At the PBE+D3(BJ) level, a freestanding sheet of Bi3SbS3Te3 in Pm (2-layer) shows a cleavage energy of 0.41 J/m2.